compound & space group & system & method & remark & substitution energy [eV] \\
\hline
hcp Co & P63/mmc & Sc substituting for Co, 1 in 36 & SevenNet-l3i5 (machine-learned potential) & - & -0.58 \\
SrMg$_{6}$Ga$_{2}$ & P4/mmm, tetragonal & cadmium-on-magnesium substitution (site 1 of 3), substituted fraction x = 1/24 & PBEsol & - & -0.34 \\
Ti2Ta & P21/m & Ag substituting for Ti (site 1 of 8), 1 in 32 & r2SCAN+SOC & doubtful: it includes the strain energy of another functional's geometry & 0.26 \\
Rh$_{2}$PtNi & P4/mmm, tetragonal & lithium-on-nickel substitution, substituted fraction x = 1/8 & SevenNet-l3i5 (machine-learned potential) & - & -0.68 \\
Sc$_{3}$MnAl$_{3}$Si$_{2}$ & P31m, trigonal & antimony-on-silicon substitution, substituted fraction x = 1/6 & HSE06 & not the ground state; doubtful & 0.52 \\
InVO$_{4}$-V & - & bismuth-on-indium substitution, substituted fraction x = 1/4 & HSE06 & - & 1.33 \\
Sn2PtS3Se3 & P3m1 & Sb substituting for Sn (site 2 of 2), 1 in 8 & r2SCAN+rVV10 & doubtful: it includes the strain energy of another functional's geometry & 1.09 \\
NaCl-type InTe & - & hafnium-on-indium substitution, substituted fraction x = 1/16 & PET-OMat-S (machine-learned potential) & - & -0.84 \\
HgZnO$_{2}$ & I$\bar{4}$2d, tetragonal & silver-on-mercury substitution, substituted fraction x = 1/8 & HSE06 & doubtful: it includes the strain energy of another functional's geometry & 1.24 \\
rock-salt YN & - & palladium-on-yttrium substitution, substituted fraction x = 1/16 & PBEsol & - & 6.04 \\
Ba$_{6}$Ni$_{5}$O$_{15}$ & R32, rhombohedral & gallium-on-nickel substitution (site 2 of 3), substituted fraction x = 1/5 & SCAN+rVV10 & doubtful: it includes the strain energy of another functional's geometry & -2.00 \\
In$_{2}$PBi & I$\bar{4}$2d, tetragonal & antimony-on-bismuth substitution, substituted fraction x = 1/8 & MACE-MPA-0 (machine-learned potential) & - & -0.25 \\
KNaCu$_{2}$Te$_{2}$ & P$\bar{3}$m1, trigonal & antimony-on-tellurium substitution, substituted fraction x = 1/8 & r2SCAN & - & 1.25 \\
monoclinic AgCNS & - & boron-on-carbon substitution, substituted fraction x = 1/8 & r2SCAN & doubtful: it relaxed to a cell whose proportions differ from the given one's by over 8% & 0.65 \\
Ti$_{2}$IrPtCu$_{2}$Al$_{2}$ & P$\bar{4}$m2, tetragonal & lead-on-aluminum substitution, substituted fraction x = 1/8 & HSE06 & - & 2.00 \\
Sc3In3Ga2N8 & Pm & Sn substituting for In (site 3 of 3), 1 in 6 & r2SCAN+SOC & doubtful: it includes the strain energy of another functional's geometry & 1.11 \\